Computed values

Within rev-vdW-DF2, the loss of one H atom from adsorbed CH₂C(O)O to the Mo(321) surface, leaving CHC(O)O* and H* is found to have a breaking C-H bond distance at the TS of 1.63 Å, an absolute value of the transition-state imaginary frequency, frozen slab of 1012 cm-1, a net Bader charge of the adsorbate at the transition state of -1.69 e and a ZPE correction to the forward barrier of -0.15 eV.

Within transition-state theory on r2SCAN+rVV10, the reaction C2H5S* + H* → EtSH at a full inhibitor layer of ethanethiol (bound by EtSH + OH* → C2H5S* + H2O; 4.5 per nm²) on amorphous Al2O3 with 7.2 OH per nm² (1.11 nm² cell) (remark: this method missed its lab check on layers' densities and losses; an unconfirmed saddle; one patch of a glass that a learned potential made; the slab has a lower form; with estimated vibrations) is found to have a kB T² d ln k_fwd/dT at 250 °C of 0.90 eV, a log10 of the forward pre-exponential factor (in s⁻¹) at 250 °C of 13.5, a log10 of the forward reaction rate constant in s⁻¹, T = 250 °C of 4.8 and a log10 kr (reverse reaction, kr in s⁻¹) at 250 °C of 11.7.

An O atom (bonded to 4 Zn at 1.95 to 2.03 Å) in amorphous Ga-Zn oxide (Ga:Zn = 1:5) (defect-free, quenched sample 2) was studied in r2SCAN meta-GGA (remark: such values missed their lab check; a learned potential made the glass; the sign means little, as η is near 1), where its electric quadrupole coupling constant C_Q of the O-17 nucleus equals -2.26 MHz and its η (EFG) equals 0.91.

Within r2SCAN meta-GGA, an In atom (with a share of the trapped electrons; neighbours O at 2.05, 2.10 and 2.24 Å; nearest metal Ga at 2.62 Å; 2.09 Å from the defect) at an O vacancy holding one H (charge -1; as H on metal; the missing O was bonded to 2 In, 1 Ga and 1 Zn; nearest metals Ga at 2.1 Å, In at 2.1 Å, Zn at 2.4 Å, In at 2.5 Å and In at 3.6 Å) in a-InGaZnO (In:Ga:Zn = 3:2:1) (remark: not checked against measurements; a learned potential made the glass; metals trap two of the electrons, and in HSE06 such forms are almost never as stable as charge +1; includes a lasting rearrangement of the glass; without the cell's charged background, about 0.2 eV higher per unit of positive charge; with the core hole its sign may differ) is found to have an In 1s BE shift (initial state only) vs. mean In BE of the defect-free film of 0.35 eV and an initial-state chemical shift of the In 1s XPS binding energy from the same atom's defect-free value of 0.24 eV.

the aqueous equilibrium [TaF6]⁻ + F⁻ ⇌ [TaF7]²⁻ was studied in PBE0-D3(BJ)/SMD//B3LYP-D4 with no outer waters (remark: the same calculation in ωB97M-V/SMD missed its lab check; the method's mean absolute error on like measurements is 8.8 log units), where its lg K for complex formation at 25 °C equals 7.3.

Within r2SCAN+rVV10, O₂ on an a-SiO₂ slab with surface densities of 2.1 trimethylsiloxy and 2.1 OH per nm² (molecular adsorbate, areal density 0.69 nm⁻²) (remark: one small patch, and a learned potential made the glass; the surface is metastable, as it has a lower form; at best metastable, as a reacted form is lower in r2SCAN+rVV10) is found to have a d_min(O_ads···O_surf), nonbonded of 3.13 Å and a maximum change in O–O bond length upon adsorption of 0.001 Å.

Within r2SCAN+rVV10, the reaction O-[C6H11]* + MoCl5 → O-MoCl4* + [C6H11]Cl at a full inhibitor layer of 3-hexyne (bound by hexyne + H* → C6H11*; 2.5 per nm²), less one molecule per cell, on OH-terminated amorphous HfO₂ (6.7 OH nm⁻²) (1.19 nm² of surface per supercell) (remark: not checked against measurements; one patch of a glass that a learned potential made) is found to have a ΔE‡ relative to the separated reactants of 0.26 eV, an activation barrier relative to the adsorbed state of 2.03 eV, an energy of the adsorbed products relative to the separated reactants of -1.36 eV and a ΔEr for non-interacting reactants going to non-interacting products of -0.97 eV.

bismuth niobium sulfide (Bi₂Nb₃S₆) (P6₃/mcm, hexagonal) (r2SCAN-relaxed structure) was studied in r2SCAN meta-GGA, where its a-axis ρ₀λ figure of merit in the constant-mean-free-path approximation equals 29.0 ×10⁻¹⁶ Ω m², its (ρ₀λ)_c, constant mean free path equals 54.0 ×10⁻¹⁶ Ω m² and its ρ×λ figure of merit (constant mean free path, from the isotropic average of the conductivity tensor) equals 34.3 ×10⁻¹⁶ Ω m².

Within transition-state theory on r2SCAN+rVV10, the reaction OH* + BuSH → SBu* + H2O (BuSH = butanethiol) on amorphous Si₂N₂O surface terminated with 1.7 NH₂, 3.4 OH and 3.4 NH groups per nm² (cell footprint 1.18 nm², gas pressure set to 10 Pa) (remark: this method missed its lab check on sticking probabilities; its edge-sharing tetrahedra may be unusually reactive; one patch of a glass that a learned potential made; the slab has a lower form; with estimated vibrations) is found to have a log10 of the net rate per site in s⁻¹ at 150 °C, ignoring competing reactions of -12.9, a log10 of the net rate per site in s⁻¹ at 250 °C, ignoring competing reactions of -10.7, a log10 of the net rate per site in s⁻¹ at 350 °C, ignoring competing reactions of -9.2 and a log10 of the net rate per site in s⁻¹ at 450 °C, ignoring competing reactions of -8.1.

Within scalar-relativistic r2SCAN, the He–S pair (neutral atoms, isolated) (lowest state found, impact parameter b = 0, vs. Ecm) (remark: not checked against measurements) is found to have a classical turning point at 1 eV of 1.826 Å, a classical turning point at 3 eV of 1.225 Å, a classical turning point at 10 eV of 0.932 Å, a classical turning point at 30 eV of 0.731 Å, a classical turning point at 100 eV of 0.523 Å and a classical turning point at 300 eV of 0.3394 Å.

Within RPBE, interstitial O at the asymmetric 61.9° grain boundary (1 -5 5)/(-7 -1 1) (Σ17) in fluorite CoSi2 (site ranked 26 of 77 from the most stable by a learned potential, 0.99 solute atoms per nm²) (remark: not checked against measurements; may depend on the cell's size) is found to have a solute segregation energy with respect to its preferred site in bulk CoSi₂ (negative = favourable) of -0.18 eV.

tetragonal (P42/nmc) ZrO2 with Ba on 6.25% of the cation sites and compensating vacancies on 3.12% of the O sites (clamped to the polar phase's (111) plane at 0% biaxial strain, in its own lowest orientation, one quasi-random Zr30Ba2O62 cell) was studied in r2SCAN meta-GGA (remark: not checked against measurements; the tetragonal cell is distorted, and is tetragonal only on average), where its minimum pseudocubic lattice parameter equals 5.135 Å, its intermediate pseudocubic lattice constant equals 5.160 Å and its longest pseudocubic lattice constant equals 5.221 Å.

Within HSE06-D3//r2SCAN+rVV10, AlCl₃ adsorbed on Br-terminated Si(100)-(2×1) with one Br per dimer atom (molecular adsorbate, areal density 0.85 nm⁻²) (remark: not checked against measurements) is found to have an adsorption energy relative to ½ Al₂Cl₆ of 0.08 eV.

Within r2SCAN + Boltzmann transport with a constant mean free path, the Ca-Ag compound Ca₂Ag₇ (Cmcm, orthorhombic) (r²SCAN geometry, b < a < c setting) (remark: this method missed its lab check) is found to have a low-field ordinary Hall constant at 295 K for a field applied along the a direction (positive if hole-like) of 4.68 ×10⁻¹⁰ m³/C, an ordinary low-field Hall coefficient RH for B ∥ b at 295 K (negative for electrons) of 2.12 ×10⁻¹⁰ m³/C, an ordinary weak-field Hall coefficient at 295 K with the field along the c axis (negative for electron-like carriers) of 4.50 ×10⁻¹⁰ m³/C and an orientation-averaged normal Hall coefficient at 295 K (low field, negative for n-type conduction) of 3.77 ×10⁻¹⁰ m³/C.

aluminum boride (AlB₂) (P6/mmm, hexagonal) was studied in r2SCAN meta-GGA (remark: not checked against measurements), where its PDOS_Al-s(EF)/ΣPDOS(EF) equals 26 %, its Al p contribution to the projected density of states at the Fermi level equals 19 %, its Al d-state weight in the summed PDOS at EF equals 7 %, its PDOS_B-s(EF)/ΣPDOS(EF) equals 6 % and its B p contribution to the projected density of states at the Fermi level equals 43 %.

Within r2SCAN-D4//ωB97X-D3(BJ), the gas-phase dissociative electron attachment e⁻ + n-C3F7OCF=CF2 → CF3CF2CFOCFCF2 + F⁻ (parent molecule: perfluoro(propyl vinyl ether)) (remark: not checked against measurements) is found to have a thermochemical threshold at 0 K of 1.73 eV.

Brittle cleavage parallel to the (310) crystallographic plane of Ir (Fm3̄m, cubic) was studied in r2SCAN meta-GGA (remark: this method missed its lab check; leaves out plastic flow and lattice trapping), where its lowest mode-I Griffith critical stress intensity KG among all crack-front directions equals 1.99 MPa m^0.5 and its ideally brittle (Griffith) mode I toughness, maximised over crack front orientation equals 2.03 MPa m^0.5.

anatase TiO2 with 1 Sr for Ti and 1 O vacancy in 8 formula units (lowest arrangement found, stress-free, space group P1) was studied in r2SCAN+rVV10 (remark: not checked against measurements; the anatase cell is probably only metastable; the anatase cell is partly reconstructed), where its shortest crystallographic axis length equals 3.599 Å, its middle lattice parameter equals 3.808 Å, its longest lattice parameter equals 10.497 Å, its volume per formula unit equals 35.64 Å3 and its maximum displacement from an ideal lattice site equals 1.41 Å.

one platinum atom on an unsupported 1H-phase WSe₂ monolayer with one selenium vacancy on the upper side (activated state for permeation through the membrane) was studied in r2SCAN+rVV10, where its energy cost of deforming the sheet equals 5.35 eV.

MoF₆ adsorbed on a bare RuO₂(110) slab (molecular adsorbate, areal density 0.85 nm⁻²) was studied in vdW-DF2 (remark: at best metastable, as a reacted form is lower in r2SCAN+rVV10), where its min. d(F–Ru), adsorbate F to surface Ru equals 2.16 Å.

The reaction Si-O + H2O → Si-OH + H-O of one molecule with one Si-O bond in a-Hf₂Si₂O₅N₂ (representative site, bond length 1.59 Å, first shell of attacked Si: 3 O + 1 N, first shell of leaving O: 2 Si at 171° to the bond, transition-state value) was studied in r2SCAN+rVV10 (remark: a learned potential made the glass; other bonds change too; the highest of 2 saddles; the attacked bond doesn't fully break; a higher saddle may lie on the way), where its attacked-Si Bader charge equals 3.19 e, its net Bader charge on the departing O equals -1.52 e, its QTAIM charge of the molecule's O atom equals -1.32 e and its Bader effective charge of the H atom that undergoes transfer equals 0.66 e.

the reaction SnF₄(PH₃)(g) → SnF₄(g) + PH₃(g) was studied in B2GP-PLYP-D3(BJ)//ωB97X-D3(BJ) (remark: not checked against measurements), where its energy required to break the bond at T = 0 K equals 0.62 eV.

Within HSE06 on r2SCAN geometries, an O atom (bonded to 3 In; to 4 In without the defect; 2.40 Å from the defect) at an O vacancy holding one H (charge +1; as H on metal; the missing O was bonded to 3 In and 1 Ga; nearest metals Ga at 1.9 Å, In at 2.2 Å, In at 2.4 Å, In at 2.6 Å and Zn at 3.3 Å) in InGaZnO₄ (amorphous, low density, 5.53 g/cm³) (remark: such values missed their lab check; a learned potential made the glass; includes a lasting rearrangement of the glass; the sign means little, as η is near 1) is found to have an electric quadrupole coupling constant C_Q of the O-17 nucleus of 4.76 MHz.

a Ga vacancy with added 2 H near the interface of amorphous HfO2 on amorphous InGa3Zn2O8 (3.0 Å into the amorphous InGa3Zn2O8 from interface 1) was studied in r2SCAN meta-GGA (remark: one site in one model; shallow levels aren't counted; the passivant doesn't stay bonded at the defect; includes a wider rearrangement of the stack), where its stable charge state q at EF = EV (amorphous InGa₃Zn₂O₈) equals 2 e and its thermodynamically stable charge state for EF at the a-InGa₃Zn₂O₈ CBM equals -1 e.